First-principles data

formula & symmetry & case & method & result \\
\hline
HfZrTi₃N₅ & I4mm, No. 107 & - & PET-OMAD-S (machine-learned potential) & ΔEf -1.91 eV per atom \\
Pb₂SnS₂Se & Pm, No. 6 & neutral interstitial O atom, periodic cell with 24 atoms & r2SCAN+rVV10 & calculated maximum bandgap in the neighbourhood of the Fermi energy 0.583 eV; calculated gap between the highest occupied and lowest unoccupied levels 0.583 eV \\
Sr₂AuAl & R3m, No. 160 & neutral Sr vacancy (site 2 of 2), periodic cell with 52 atoms & HSE06 & DOS near EF (about ±0.4 eV) 0.684 states/eV per atom \\
RhGa3 & P42/mnm & (100) surface, 16.2 Å film & N12 & workfunction 4.21 eV \\
Mg₂Zn₃S₄O & C2, No. 5 & - & PBEsol & average electronic part of the relative permittivity 5.236; long-wavelength index of refraction (isotropic average) 2.288 \\
AgF2H & R-3m & (11-20) surface, 7.4 Å film & HSE06@PBE & ionization potential (IP) 7.74 eV \\
Hf₃Zr₄TiN₈ & Cm, No. 8 & - & HSE06 & DOS near EF (about ±0.4 eV) 0.291 states/eV per atom \\
CsNiBr₃(112̄0) & P6₃/mmc, No. 194 & 11.1 Å slab & HISS & magnetic moment per atom 0.40 μ_B/atom \\